Simulation summary

1. monoclinic Cl₄I₂PuRb₂ (C2/m): r²SCAN+rVV10 shifted to the HSE06 gap RI at 589 nm (along b) 1.94, refractive index (589 nm, 17° from c) 1.96, refractive index at 589 nm in a direction 51° from the a axis 2.26
2. monoclinic AuBiS₂ (Pm): r²SCAN shifted to the HSE06 gap+SOC refractive index (589 nm, 24° from c) 3.55, refractive index at 589 nm in a direction 35° from the a axis 4.06, RI at 589 nm (along b) 4.19
3. triclinic C₂₄H₁₆Cl₂CuN₂O₄ (P-1): r²SCAN+rVV10 shifted to the HSE06 gap refractive index at 589 nm in a direction 40° from the a axis 1.69, refractive index at 589 nm in a direction 10° from the b axis 1.79, refractive index (589 nm, 47° from c) 1.99
4. monoclinic As₂CrNaO₇ (C2): r²SCAN+U shifted to the HSE06 gap refractive index at 589 nm in a direction 19° from the a axis 1.80, refractive index (589 nm, 31° from c) 1.83, RI at 589 nm (along b) 1.85
5. monoclinic B₄BaBi₂O₁₀ (P2₁/c): r²SCAN shifted to the HSE06 gap refractive index along the c axis at 589 nm 1.97, RI at 589 nm (along b) 2.00, index of refraction for 589 nm light polarized perpendicular to the bc-plane 2.02
6. triclinic BaCuF₈Zn₂ (P-1): r²SCAN shifted to the HSE06 gap refractive index at 589 nm in a direction 32° from the a axis 1.44, refractive index at 589 nm in a direction 38° from the b axis 1.47, refractive index (589 nm, 12° from c) 1.49
7. monoclinic Br₅Pa₂ (P2₁/m): r²SCAN+rVV10 shifted to the HSE06 gap refractive index (589 nm, 36° from c) 1.71, refractive index at 589 nm in a direction 34° from the a axis 2.15, RI at 589 nm (along b) 3.24
8. triclinic C₁₂H₁₄Cu₃N₁₆O₆ (P-1): r²SCAN+rVV10 shifted to the HSE06 gap refractive index at 589 nm in a direction 53° from the a axis 1.59, refractive index at 589 nm in a direction 36° from the b axis 1.84, refractive index (589 nm, 17° from c) 2.18
9. trigonal Cl₆GaKU (P-31c): r²SCAN+U shifted to the HSE06 gap refractive index perpendicular to the c axis at 589 nm 1.78, refractive index along the c axis at 589 nm 1.72
10. rhombohedral MgO₂V (R-3m): r²SCAN+U shifted to the HSE06 gap refractive index perpendicular to the c axis at 589 nm 2.10, refractive index along the c axis at 589 nm 1.96
11. Cs3DyEr2Se6 (C2/m): r²SCAN+rVV10 shifted to the HSE06 gap index of refraction at 589 nm for light polarized perpendicular to the ab-plane 2.36, RI at 589 nm (along b) 2.45, n_a(589 nm) 2.45
12. rhombohedral BaCeO3 (R-3c): r²SCAN shifted to the HSE06 gap refractive index perpendicular to the c axis at 589 nm 2.13, refractive index along the c axis at 589 nm 2.09
13. K2Be5As4 (Cmcm): r²SCAN shifted to the HSE06 gap n_a(589 nm) 3.15, RI at 589 nm (along b) 3.29, refractive index along the c axis at 589 nm 3.20
14. tetragonal Ag₂EuF₂SrTe₂ (P4mm): r²SCAN shifted to the HSE06 gap refractive index perpendicular to the c axis at 589 nm 2.54, refractive index along the c axis at 589 nm 2.53
15. rhombohedral CdF₆Hg (R-3): r²SCAN shifted to the HSE06 gap refractive index perpendicular to the c axis at 589 nm 2.62, refractive index along the c axis at 589 nm 3.10
16. orthorhombic Cs₂Cu₂Te₄Zr (C222): r²SCAN+rVV10 shifted to the HSE06 gap n_a(589 nm) 2.99, RI at 589 nm (along b) 2.77, refractive index along the c axis at 589 nm 2.97
17. triclinic C₂H₁₈F₆N₈O₂Si (P-1): r²SCAN+rVV10 shifted to the HSE06 gap refractive index at 589 nm in a direction 11° from the b axis 1.43, refractive index (589 nm, 31° from c) 1.55, refractive index at 589 nm in a direction 23° from the a axis 1.56
18. monoclinic C₁₆H₁₈FN (C2): r²SCAN+rVV10 shifted to the HSE06 gap refractive index (589 nm, 44° from c) 1.74, refractive index at 589 nm in a direction 35° from the a axis 1.76, RI at 589 nm (along b) 2.06
19. CaMgSi (P21/m): r²SCAN shifted to the HSE06 gap RI at 589 nm (along b) 4.96, refractive index (589 nm, 28° from c) 5.34, refractive index at 589 nm in a direction 28° from the a axis 5.93
20. hexagonal AgCd₃F₂₀Hf₃ (P6₃/m): r²SCAN shifted to the HSE06 gap refractive index perpendicular to the c axis at 589 nm 1.52, refractive index along the c axis at 589 nm 2.14
21. rhombohedral Cl₂FPm (R3m): r²SCAN+rVV10 shifted to the HSE06 gap refractive index perpendicular to the c axis at 589 nm 1.83, refractive index along the c axis at 589 nm 1.77
22. triclinic F₆IrSr (P-1): r²SCAN shifted to the HSE06 gap refractive index at 589 nm in a direction 36° from the a axis 1.68, refractive index (589 nm, 42° from c) 1.77, refractive index at 589 nm in a direction 18° from the b axis 1.83
23. monoclinic In₂MnNiO₆ (P2₁/c): r²SCAN+U shifted to the HSE06 gap refractive index (589 nm, 9° from c) 2.49, refractive index at 589 nm nearly normal to the bc plane 2.53, RI at 589 nm (along b) 2.55
24. tetragonal AsF₅OTl₂ (I4mm): r²SCAN+rVV10 shifted to the HSE06 gap refractive index perpendicular to the c axis at 589 nm 1.80, refractive index along the c axis at 589 nm 1.76
25. monoclinic C₂H₄N₈O₂Zn (C2/c): r²SCAN+rVV10 shifted to the HSE06 gap refractive index (589 nm, 13° from c) 1.53, RI at 589 nm (along b) 1.84, refractive index at 589 nm in a direction 51° from the a axis 1.95
26. Rb2LiTiBr6 (C2/m): r²SCAN+U+rVV10 shifted to the HSE06 gap refractive index at 589 nm in a direction 28° from the a axis 1.88, RI at 589 nm (along b) 1.90, refractive index (589 nm, 25° from c) 1.93
27. triclinic C₁₃H₉N₃O₆S₄ (P-1): r²SCAN+rVV10 shifted to the HSE06 gap refractive index at 589 nm in a direction 50° from the b axis 1.30, refractive index at 589 nm in a direction 40° from the b axis 2.17, refractive index (589 nm, 52° from c) 2.30
28. tetragonal F₂Rb (I4/mmm): r²SCAN shifted to the HSE06 gap refractive index perpendicular to the c axis at 589 nm 1.37, refractive index along the c axis at 589 nm 1.79
29. triclinic Cr₂Fe₃NiO₂₄P₆ (P1): r²SCAN+U shifted to the HSE06 gap refractive index at 589 nm in a direction 41° from the a axis 1.03, principal refractive index at 589 nm approximately along b* 1.30, refractive index (589 nm, 13° from c) 1.74
30. TcI2Cl2 (Immm): r²SCAN+rVV10 shifted to the HSE06 gap n_a(589 nm) 4.03, RI at 589 nm (along b) 3.11, refractive index along the c axis at 589 nm 3.52
31. tetragonal In₂Te₈Zn₅ (I-4m2): r²SCAN+rVV10 shifted to the HSE06 gap refractive index perpendicular to the c axis at 589 nm 3.25, refractive index along the c axis at 589 nm 3.18
32. monoclinic RbSe₄SrV (P2₁/m): r²SCAN+rVV10 shifted to the HSE06 gap refractive index (589 nm, 44° from c) 2.78, refractive index at 589 nm in a direction 25° from the a axis 3.11, RI at 589 nm (along b) 3.36